DFT results

amorphous HfO2 surface with an OH density of 6.7 nm⁻², reaction Hf(NEtMe)4 → HfC12H32N4(H)* (in which the surface's O-H bond parts, with what it took from the surface in brackets; Hf(NEtMe)4 = tetrakis(ethylmethylamido)hafnium), 1.19 nm² cell
functional: HSE06-D3(BJ)//r2SCAN+rVV10
remark: not checked against measurements; one patch of a glass that a learned potential made
ΔE, separated reactants → adsorbed products: -3.00 eV